## wurtzite AlN in P63mc, Sb on N's site, charge +2, spin 1, about Cs symmetry, nucleus: Sb with 4 Al at 2.44 to 2.56 Å, part of the defect and with the most spin
HSE06 results
remark: the isotropic part lacks core polarization
¹²¹Sb isotropic hyperfine parameter a: 62.8 MHz
anisotropic HFCC A_dip(¹²¹Sb) (with A∥ = A_iso + 2A_dip): -233 MHz